First-principles data

## 4H-SiC in P63mc, Rh on Si's site, 4H polytype, hexagonal (h) Si site, charge +1, no free-carrier scattering, 1e20 defects/cm³
HSE06 (partly with r²SCAN force constants) + T-matrix and Boltzmann transport results
remark: the same calculation in r2SCAN missed its lab check on dopants that give free carriers; the defect's scattering is probably a little low; from a small supercell, whose images affect the defect strongly
mean phonon-defect scattering rate from the force-constant change alone (2 THz): 0.053 ns⁻¹
mean phonon-defect scattering rate from the force-constant change alone (3 THz): 0.29 ns⁻¹
mean phonon-defect scattering rate from the force-constant change alone (4 THz): 1.0 ns⁻¹
mean phonon-defect scattering rate from the force-constant change alone (6 THz): 11 ns⁻¹
mean phonon-defect scattering rate from the force-constant change alone (8 THz): 110 ns⁻¹
mean phonon-defect scattering rate from the force-constant change alone (12 THz): 56 ns⁻¹